DFT results

Task: estimate the r2SCAN result for 3C-SiC in F-43m.
Answer: energy relative to the P63mc structure -0.63 meV/atom